How well do first-principles methods describe BaFe4As12 (Im-3)?

Band gap
- lab: 0 eV (filled skutterudite, a metal, no gap)
- calculated, r2SCAN: 0.00 eV